Simulation summary

According to DD-PBE0 on HSE06 geometries, a vacancy on the gallium sublattice adjacent to an oxygen substitutional on arsenic in ZB GaAs (charge 0, spin 1, about Cs symmetry, nucleus: Ga with 4 As at 2.44 to 2.47 Å, 2.44 Å from the atom with the most spin, mean of 2 alike) has a Voronoi spin population of the atom of 0.012 electrons.
According to DFT-HSE06, Sn on Si's site next to interstitial Fe in diamond cubic Si (Fd-3m) (charge +1, spin 3/2, about C2v symmetry, nucleus: Sn with 4 Si at 2.53 to 2.61 Å and 1 Fe at 2.76 Å, part of the defect, 2.76 Å from the atom with the most spin) has a Voronoi spin population of the atom of 0.042 electrons, a Ns↑ − Ns↓ in the atom's PAW sphere of 0.003 electrons, a l = 1 component of the spin population in the atom's PAW sphere of 0.028 electrons and an integrated d spin density inside the atomic PAW sphere of -0.002 electrons.
At the r2SCAN on HSE06 geometries level, an interstitial oxygen atom adjacent to an interstitial oxygen atom in 4H-SiC (P6₃mc) (4H polytype, charge -1, spin 1/2, about C1 symmetry, nucleus: Si with 4 C at 1.86 to 1.90 Å, 1.86 Å from the atom with the most spin) (remark: this charge is never the stable one) shows a Voronoi spin population of the atom of 0.010 electrons.
At the r2SCAN on HSE06 geometries level, an interstitial hydrogen atom adjacent to a vacancy on the silicon sublattice in zinc-blende Si₀.₅Ge₀.₅ (F4̄3m) (an ordered alloy, charge -1, spin 1, about C3v symmetry, nucleus: Si with 4 Ge at 2.40 Å, 6.14 Å from the atom with the most spin, mean of 3 alike) shows a Voronoi spin population of the atom of 0.011 electrons.
According to r2SCAN on HSE06 geometries, an interstitial fluorine atom adjacent to a germanium substitutional on silicon in alpha-quartz SiO₂ (charge 0, spin 1/2, about C1 symmetry, nucleus: Si with 4 O at 1.61 to 1.62 Å, 4.29 Å from the atom with the most spin) (remark: HSE06, which gave the structure, may spread the hole too far) has a Voronoi spin population of the atom of 0.000 electrons.
According to r2SCAN on HSE06 geometries, C on O's site next to C on O's site in monoclinic HfO2 (P21/c) (charge +1, spin 1/2, on the O site with 3 Hf at a mean 2.08 Å and the O site with 3 Hf at a mean 2.08 Å, about C1 symmetry, nucleus: C with 1 C at 1.30 Å and 3 Hf at 2.29 to 2.62 Å, part of the defect and with the most spin) has a Voronoi spin population of the atom of 0.266 electrons.
According to DFT-HSE06, a vacancy on the gallium sublattice adjacent to a germanium substitutional on gallium in β-Ga₂O₃ (C2/m) (charge -1, spin 1/2, on the Ga site with 4 O at a mean 1.84 Å and the Ga site with 4 O at a mean 1.84 Å, about Cs symmetry, nucleus: Ga with 4 O at 1.83 to 1.87 Å, 4.14 Å from the atom with the most spin, mean of 2 alike) (remark: this charge is never the stable one) has a Voronoi spin population of the atom of 0.000 electrons and an integrated d spin density inside the atomic PAW sphere of 0.001 electrons.
According to DD-PBE0 on HSE06 geometries, an oxygen substitutional on phosphorus in zinc-blende InP (F4̄3m) (charge 0, spin 1/2, about Td symmetry, nucleus: P with 4 In at 2.56 Å, 7.23 Å from the atom with the most spin, mean of 12 alike, the lower in isotropic coupling's size of 2 such) has a Voronoi spin population of the atom of 0.001 electrons.
At the DD-PBE0 on HSE06 geometries level, an antimony substitutional on hafnium in ordered Hf₀.₅Zr₀.₅O₂ (Pc) (polar orthorhombic phase, Hf and Zr in alternate (001) planes, charge -2, spin 1/2, about C1 symmetry, nucleus: Zr with 7 O at 2.13 to 2.35 Å, with the most spin) (remark: this charge is never the stable one; a lower, rearranged state exists) shows a Voronoi spin population of the atom of 0.289 electrons.
At the DFT-HSE06 level, a vacancy on the nitrogen sublattice in β-Si₃N₄ (charge +2, spin 1/2, on the N site with 3 Si at a mean 1.73 Å, about Cs symmetry, nucleus: Si with 4 N at 1.72 to 1.76 Å, 2.96 Å from the atom with the most spin, mean of 4 alike) (remark: this charge is never the stable one) shows a Voronoi spin population of the atom of 0.002 electrons, a Ns↑ − Ns↓ in the atom's PAW sphere of 0.001 electrons, a l = 1 component of the spin population in the atom's PAW sphere of 0.001 electrons and an integrated d spin density inside the atomic PAW sphere of 0.001 electrons.
According to r2SCAN on HSE06 geometries, a vacancy of O in HfSiO4 (I41/amd) (charge -3, spin 1/2, about Cs symmetry, nucleus: Hf with 6 O at 2.20 to 2.74 Å, 1 Si at 2.53 Å and 1 Hf at 3.06 Å, with the most spin) (remark: the state is in doubt) has a Voronoi spin population of the atom of 0.354 electrons.
According to PBEsol on HSE06 geometries, a phosphorus–gallium divacancy in 3C-GaP (charge +1, spin 1/2, about Cs symmetry, nucleus: Ga with 4 P at 2.35 to 2.38 Å, 2.35 Å from the atom with the most spin) has a Voronoi spin population of the atom of 0.008 electrons.
According to r2SCAN on HSE06 geometries, an interstitial fluorine atom adjacent to a tin substitutional on gallium in indium gallium zinc oxide InGaZnO₄ (P2/m) (Ga and Zn ordered in rows, charge +1, spin 1/2, about Cs symmetry, nucleus: F with 2 Zn at 1.95 Å and 1 Sn at 2.07 Å, part of the defect, 2.29 Å from the atom with the most spin) has a Voronoi spin population of the atom of 0.024 electrons.
According to PBEsol on HSE06 geometries, a vacancy of O next to a vacancy of O in monoclinic ZrO2 (P21/c) (charge -1, spin 1/2, on the O site with 4 Zr at a mean 2.21 Å and the O site with 4 Zr at a mean 2.21 Å, about Ci symmetry, nucleus: Zr with 6 O at 2.05 to 2.29 Å, 3.36 Å from the atom with the most spin, mean of 2 alike) has a Voronoi spin population of the atom of 0.073 electrons.
According to r2SCAN on HSE06 geometries, a zirconium substitutional on aluminum in alpha-Al₂O₃ (charge 0, spin 1/2, about C1 symmetry, nucleus: Al with 6 O at 1.84 to 1.97 Å, 3.57 Å from the atom with the most spin) has a Voronoi spin population of the atom of 0.001 electrons.
According to DD-PBE0 on HSE06 geometries, an oxygen divacancy in cubic Y₂O₃ (Ia3̄) (charge -1, spin 1/2, about C2 symmetry, nucleus: Y with 6 O at 2.24 to 2.38 Å, 3.95 Å from the atom with the most spin, mean of 2 alike) has a Voronoi spin population of the atom of 0.052 electrons.
At the r2SCAN on HSE06 geometries level, a nitrogen substitutional on oxygen in tetragonal rutile SnO₂ (charge +2, spin 1/2, about C1 symmetry, nucleus: Sn with 6 O at 2.01 to 2.20 Å, 2.93 Å from the atom with the most spin) (remark: this charge is never the stable one) shows a Voronoi spin population of the atom of 0.011 electrons.